| formula | space group | theory | bulk modulus [GPa] |
|---|---|---|---|
| rhombohedral VNbC₂ | R3m | PET-OMAD-S (machine-learned potential) | 204 |
| trigonal MoHfCN | P3m1 | PET-OMat-S (machine-learned potential) | 287 |
| cubic Sc₄C₃N | Pm3̄m | DFT (PBEsol) | 175 |
| NbW2MoS8 | Pmm2 | PBE+D3(BJ) | 63 |